Calculated properties

Calculations on CH2 on CO/Mo(110) at a precoverage of 12.5 CO/nm² (surface cell area 1.12 nm²) with r2SCAN+rVV10//rev-vdW-DF2 (remark: the same calculation in rev-vdW-DF2 missed its lab check on clean surfaces) yield a formation energy (against CH4(g) and H2(g)) of 0.73 eV and a change in adsorption energy from the clean surface (positive if weaker) of 0.54 eV.